Relaxed structures from a DFT study of these cases:
- bulk monoclinic (P21/c) ZrO2; clamped to the polar phase's lattice in its (001) plane, twofold axis a along the polar phase's long axis
- bulk rutile RuO2; stress-free
- a shorted capacitor of monoclinic (P21/c) ZrO2 (001) between O-ended RuO2(100) electrodes; 8 cation planes thick, clamped to the polar phase's lattice, twofold axis a along the polar phase's long axis, rutile RuO2 strained to fit the film, abrupt single-domain model

They can include metastable forms, forms that only their symmetry keeps from distorting, and reference structures, such as a clean host or a free molecule. Many lattices were held, and may come from another functional. Learned potentials proposed many of the starting structures, and made any amorphous part.

A periodic stack of film and electrode (156 O, 30 Ru and 48 Zr atoms), relaxed in r2SCAN+rVV10 with its third lattice vector free:
234
Lattice="5.2694 0 0 0 15.1772 0 1.4943 3.5503 32.7662" pbc="T T T"
Zr 0.169 9.827 0.146
Zr 2.756 12.417 0.149
O 2.068 9.094 0.184
Zr 2.9 7.264 0.268
O 1.836 4.122 0.415
O 4.789 7.969 0.608
O 1.443 13.902 0.596
O 3.885 0.823 0.963
O 3.935 10.856 1.201
O 4.041 5.672 1.29
O 1.169 1.192 1.371
O 1.339 6.312 1.367
O 1.294 11.284 1.393
O 3.718 13.334 1.798
O 3.437 3.025 2.036
Zr 2.398 14.968 2.291
Zr 2.419 4.772 2.421
O 3.139 7.938 2.453
Zr 2.478 9.833 2.479
Zr 5.026 1.956 2.706
Zr 5.037 7.082 2.706
Zr 5.09 12.105 2.748
O 0.65 8.927 2.871
O 0.8 3.679 3.009
O 1.02 13.711 3.142
O 3.919 0.402 3.676
O 3.89 5.459 3.811
O 3.923 10.574 3.796
O 1.376 0.916 3.955
O 1.332 5.988 3.953
O 1.391 11.037 4.004
O 4.349 12.894 4.604
O 4.442 2.676 4.712
O 4.541 7.728 4.76
Zr 5.466 4.454 4.964
Zr 5.48 9.506 4.985
Zr 0.236 14.581 4.959
Zr 2.856 6.649 5.331
Zr 2.849 1.588 5.354
Zr 2.852 11.722 5.398
O 1.886 8.445 5.526
O 1.819 3.337 5.605
O 1.737 13.412 5.7
O 3.989 15.219 6.344
O 3.997 5.086 6.387
O 4.009 10.167 6.382
O 1.268 5.619 6.561
O 1.274 10.658 6.599
O 1.259 15.735 6.578
O 3.428 7.354 7.326
O 3.507 12.467 7.305
O 3.432 2.301 7.35
Zr 2.414 4.07 7.573
Zr 2.422 9.108 7.573
Zr 2.411 14.195 7.585
Zr 5.045 1.207 7.981
Zr 5.048 6.247 7.974
Zr 5.059 11.308 7.995
O 0.802 2.956 8.226
O 0.795 8.016 8.186
O 0.857 13.043 8.264
O 3.902 4.696 8.995
O 3.899 9.754 8.983
O 3.91 14.835 8.974
O 1.369 5.225 9.181
O 1.362 10.263 9.201
O 1.372 15.344 9.192
O 4.469 6.965 9.948
O 4.414 12.055 9.911
O 4.476 1.905 9.988
Zr 5.492 3.674 10.201
Zr 5.496 8.713 10.194
Zr 5.482 13.79 10.179
Zr 2.858 5.851 10.603
Zr 2.86 10.903 10.59
Zr 2.849 15.989 10.602
O 1.843 2.565 10.849
O 1.839 7.619 10.825
O 1.765 12.629 10.869
O 4.003 4.301 11.614
O 4.013 9.362 11.597
O 3.997 14.438 11.576
O 1.274 4.833 11.789
O 1.284 9.877 11.831
O 1.262 14.93 11.794
O 3.536 11.684 12.474
O 3.387 1.475 12.647
O 3.454 6.583 12.569
Zr 2.416 3.27 12.844
Zr 2.423 8.33 12.822
Zr 2.42 13.374 12.776
Zr 5.075 5.464 13.212
Zr 5.036 10.514 13.216
Zr 5.061 15.589 13.191
O 0.732 2.189 13.416
O 0.832 7.241 13.464
O 0.924 12.199 13.572
O 3.94 3.928 14.222
O 3.897 9.002 14.22
O 3.882 14.056 14.171
O 1.383 4.458 14.366
O 1.349 14.52 14.38
O 1.353 9.514 14.5
O 4.253 11.382 15.033
O 4.471 6.239 15.167
O 4.621 16.167 15.302
Zr 5.454 12.987 15.427
Zr 5.506 2.832 15.47
Zr 5.517 7.959 15.47
O 2.133 1.974 15.725
Zr 2.795 15.256 15.698
Zr 2.855 5.142 15.756
Zr 2.875 10.125 15.884
O 1.834 6.887 16.141
O 1.556 11.758 16.378
O 3.934 3.6 16.808
O 4.105 8.724 16.803
O 3.979 13.806 16.783
O 1.232 4.24 16.887
O 1.339 14.235 16.975
O 1.389 9.09 17.213
O 5.753 1.942 17.57
O 3.831 11.189 17.581
O 3.437 5.79 17.762
Zr 2.374 2.646 17.907
Zr 2.517 12.671 18.029
Zr 5.105 15.261 18.034
O 3.205 15.994 17.994
Zr 2.366 7.402 18.227
Zr 5.08 4.626 18.343
Zr 5.152 9.895 18.415
O 5.778 6.486 18.784
O 1.496 11.215 19.151
O 3.666 8.584 19.256
O 4.988 13.619 19.3
O 1.355 3.69 19.41
O 3.891 3.368 19.602
O 2.352 13.536 19.924
O 5.793 15.997 19.909
O 6.15 8.742 20.033
O 2.455 6.183 20.208
O 4.193 10.934 20.197
Ru 2.477 4.313 20.847
Ru 6.063 6.935 20.846
Ru 2.506 11.707 20.837
Ru 5.945 14.222 20.802
Ru 4.256 16.884 20.842
Ru 4.375 9.193 21.002
O 2.619 2.451 21.603
O 6.151 5.074 21.657
O 4.365 7.401 21.743
O 2.69 9.963 21.719
O 6.147 12.471 21.677
O 4.388 15.085 21.659
O 5.288 2.446 22.22
O 1.719 15.019 22.239
O 3.515 4.935 22.31
O 3.507 12.501 22.304
O 1.728 7.501 22.438
O 5.311 9.99 22.465
Ru 5.139 4.212 23.108
Ru 3.354 14.3 23.114
Ru 1.606 16.822 23.074
Ru 3.366 6.702 23.212
Ru 1.676 9.277 23.23
Ru 5.144 11.796 23.198
O 1.492 3.436 23.934
O 3.22 16.096 23.935
O 4.998 5.97 24.02
O 4.992 13.587 23.998
O 3.284 8.505 24.059
O 1.516 11.074 24.055
O 4.124 3.431 24.571
O 2.35 5.963 24.637
O 2.368 13.574 24.63
O 5.876 16.08 24.574
O 5.906 8.546 24.692
O 4.132 11.072 24.687
Ru 2.488 4.165 25.424
Ru 4.251 16.818 25.41
Ru 6.019 6.726 25.473
Ru 4.28 9.287 25.521
Ru 2.52 11.813 25.534
Ru 6.02 14.315 25.472
O 6.132 4.907 26.253
O 4.418 7.49 26.307
O 4.402 15.058 26.314
O 2.637 17.558 26.256
O 2.645 10.023 26.373
O 6.164 12.552 26.37
O 3.483 4.948 26.885
O 1.769 7.485 26.924
O 1.778 15.046 26.946
O 5.251 17.558 26.889
O 5.277 10.019 27.01
O 3.55 12.537 27.008
Ru 5.091 4.177 27.716
Ru 3.401 6.752 27.732
Ru 1.624 16.837 27.745
Ru 1.63 9.243 27.836
Ru 3.415 14.335 27.83
Ru 5.164 11.812 27.869
O 1.457 3.464 28.479
O 5.038 5.954 28.507
O 3.253 8.52 28.633
O 3.261 16.132 28.639
O 1.482 11.011 28.724
O 5.05 13.615 28.706
O 4.078 3.491 29.225
O 2.401 6.053 29.2
O 5.885 8.383 29.286
O 4.15 11.006 29.34
O 2.381 13.551 29.285
O 5.891 16.163 29.266
Ru 2.394 4.261 29.941
Ru 5.972 6.525 30.096
Ru 4.29 9.144 30.096
Ru 2.514 11.753 30.101
Ru 6.093 14.413 30.144
Ru 4.263 16.924 30.108
O 4.31 7.276 30.735
O 2.577 17.698 30.748
O 5.889 4.716 30.909
O 6.247 12.638 31.035
O 4.417 15.098 31.022
O 2.877 10.091 31.341
O 5.412 9.77 31.532
O 1.782 15.018 31.644
O 3.104 4.873 31.685
O 5.273 17.421 31.792
O 6.258 6.974 32.158
Zr 1.614 3.566 32.527
Zr 1.687 8.834 32.6
Zr 4.399 6.058 32.716
